DFT results

HSE06 hybrid DFT gives AlGaSe$_5$ (I$\bar{4}$) (pressurized to 1.5 GPa) a computed VBM–CBM gap of 2.36 eV. HSE06 hybrid DFT predicts that MgPO$_3$ (R$\bar{3}$) has a computed VBM–CBM gap of 3.83 eV.